Calculated properties

At the rVV10 level, WMoS$_{2}$Te$_{2}$ in P-6m2, no. 187 (under uniaxial strain of -1.5% in the [1-100] direction) shows an elastic strain energy of 2.582 meV per atom and a uniaxial stress σ (positive in tension) of -2.394 GPa.